When tetragonal Sc$_{2}$AlN$_{3}$ (P4/nmm) is calculated with PBE, the calculated HOMO-LUMO energy gap ΔE$_{HL}$ is 0.085 eV.